bilayer CrSiTe3 / r²SCAN+rVV10 (remark: this method failed a lab check: work of separation) / reversible work of separation per unit interface area 0.274 J/m^2
CuAu₃(111) on Mg(0001) / r²SCAN+rVV10 / work of separation (WoS) 2.45 J/m^2 / d_min (film–substrate) 2.59 Å / contact potential difference Φ(CuAu₃) − Φ(Mg) 1.31 eV
Si(110) on LiB₃O₅(100) / r²SCAN+rVV10 / work of separation (WoS) 1.47 J/m^2 / d_min (film–substrate) 1.71 Å / interfacial dipole energy 1.77 eV
Sn(110) on Rb₂HgO₂(001) / r²SCAN+rVV10 (remark: this method failed a lab check: work of separation) / work of separation (WoS) 0.348 J/m^2
Cr(111) on YOF(0001) / r²SCAN+rVV10 (remark: this method failed a lab check: work of separation) / work of separation (WoS) 0.603 J/m^2
Im-3m Li(110) on P6/mmm TaB2(10-11), fit 2 / r²SCAN+rVV10 / work of separation (WoS) 2.14 J/m^2 / d_min (film–substrate) 2.22 Å / contact potential difference Φ(Li) − Φ(TaB₂) -1.26 eV
Al(100) on Zr₃Si(100) / r²SCAN+rVV10 / work of separation (WoS) 3.23 J/m^2 / d_min (film–substrate) 2.57 Å / contact potential difference Φ(Al) − Φ(Zr₃Si) 0.664 eV
Ru(101̄1) on ZnSnF₆(011̄2) / r²SCAN+rVV10 (remark: this method failed a lab check: work of separation) / work of separation (WoS) 0.518 J/m^2